{"formula": "(11-20)-oriented BiSrCsBr₆ surface", "sg": "P312, #149", "case": "7.6 Å thin film", "xc": "PBEsol", "mean nearest-neighbour distance [Å]": 2.934, "height difference between the highest and lowest nuclei in the film [Å]": 7.119, "min. internuclear distance [Å]": 2.691}
{"formula": "(11-20)-oriented Hg₂Cd₂STe₃ surface", "sg": "R3m, #160", "case": "6.7 Å thin film", "xc": "r2SCAN", "mean nearest-neighbour distance [Å]": 2.683, "height difference between the highest and lowest nuclei in the film [Å]": 5.133, "min. internuclear distance [Å]": 2.482}
{"formula": "(001)-oriented MnSc₃C₃ surface", "sg": "Cmcm, #63", "case": "11.7 Å thin film", "xc": "r2SCAN", "mean nearest-neighbour distance [Å]": 1.986, "height difference between the highest and lowest nuclei in the film [Å]": 9.507, "min. internuclear distance [Å]": 1.764}
{"formula": "Sn2HgS3", "sg": "I4/mmm", "case": "(110) surface, 11.5 Å film", "xc": "r2SCAN", "mean nearest-neighbour distance [Å]": 2.523, "height difference between the highest and lowest nuclei in the film [Å]": 9.238, "min. internuclear distance [Å]": 2.461}
{"formula": "(0001)-oriented Rh₂Ce₃ surface", "sg": "R-3, #148", "case": "10.6 Å thin film", "xc": "PBEsol", "mean nearest-neighbour distance [Å]": 2.647, "height difference between the highest and lowest nuclei in the film [Å]": 9.454, "min. internuclear distance [Å]": 2.521}
{"formula": "(101)-oriented Co₂LaAs₂ surface", "sg": "I4/mmm, #139", "case": "11.2 Å thin film", "xc": "PBEsol", "mean nearest-neighbour distance [Å]": 2.415, "height difference between the highest and lowest nuclei in the film [Å]": 10.30, "min. internuclear distance [Å]": 2.211}
{"formula": "(110)-oriented AlAgPdHf surface", "sg": "F-43m, #216", "case": "11.4 Å thin film", "xc": "r2SCAN", "mean nearest-neighbour distance [Å]": 2.644, "height difference between the highest and lowest nuclei in the film [Å]": 10.43, "min. internuclear distance [Å]": 2.532}
{"formula": "(10-10)-oriented In₃RuY₂ surface", "sg": "P6₃/mmc, #194", "case": "15.0 Å thin film", "xc": "r2SCAN", "mean nearest-neighbour distance [Å]": 2.957, "height difference between the highest and lowest nuclei in the film [Å]": 13.81, "min. internuclear distance [Å]": 2.742}